First-principles data

* MgPd₈ [#139], (100)-oriented surface, 4.1 Å film: HSE06 hybrid DFT DOS within ~0.2 eV of EF 0.791 states/eV per atom
* Nb₇Pt [#166], neutral V_Nb center (site 3 of 3), 32-atom cell, Pt-rich: N12 (remark: doubtful: it includes the strain energy of another functional's geometry) energy of formation 3.4 eV
* TaWNi₁₂Ga₂ [#139]: OFR2 DOS within ~0.4 eV of EF 0.562 states/eV per atom
* TiBi₄ [#15], (001)-oriented surface, 6.8 Å film: HISS (remark: doubtful) theoretical band-gap energy 0.3 eV